Task: estimate the DFT-PBEsol result for O12RuY6 in R-3.
Answer: DOS within ~0.4 eV of EF 0.242 states/eV per atom, spin polarization near the Fermi level 81.69 % and largest local magnetic moment (spin contribution) 1.131 μ_B

Task: estimate the r2SCAN+SOC result for a Se dopant on a N site (site 1 of 2) in tetragonal N3Nb4 (substituted fraction x = 1/15).
Answer: DOS within ~0.4 eV of EF 0.395 states/eV per atom